DFT results

| formula | symmetry | functional | remark | energy of mixing from YSc5N6 and YAl5N6 in the P2/m structure [meV/atom] |
|---|---|---|---|---|
| Al4 N6 Sc1 Y1 | Pm | DFT-HSE06 | doubtful: it includes the strain energy of another functional's geometry | 93.61 |